Calculated properties

crystal; functional; remark; result
Cmc21 Y3GaO6(110) on Fdd2 TiP2S6(110); r²SCAN+rVV10; -; "work of interfacial separation 0.247 J/m²; shortest interatomic distance across the interface 2.77 Å; dipole-induced potential shift at the interface -0.365 eV"
CsCl-type NdHg(100) on trigonal CaCd2As2(0001), coincidence cell 2; r²SCAN+rVV10; this method failed a lab check: work of separation; work of interfacial separation 1.92 J/m²
P63/mmc BN(0001) on C2/m SrBi2O4(100); r²SCAN+rVV10 with HSE06 band edges; -; "valence band offset ΔEv (positive if lower in the substrate) -1.10 eV; conduction band offset ΔEc (positive if lower in the substrate) 0.886 eV"
enargite-type Cu3PSe4(010)/rhombohedral Ca2PI(0001) interface; r²SCAN+rVV10 with HSE06 band edges; -; "valence band offset ΔEv (positive if lower in the substrate) 0.405 eV; conduction band offset ΔEc (positive if lower in the substrate) -0.848 eV"